Calculated properties

YMgCuP2 (space group P3m1) by r2SCAN+rVV10 => net magnetization 0.00 μ_B/atom
CsKLiAlF6 (space group F-43m) by r2SCAN meta-GGA => net magnetization 0.00 μ_B/atom
HgPdF6 (space group R-3) by r2SCAN+rVV10 => net magnetization 0.00 μ_B/atom
(NH2S2Cl)2(S2Cl2)(Cl2)2 (space group C2) by r2SCAN+D4 => net magnetization 0.00 μ_B/atom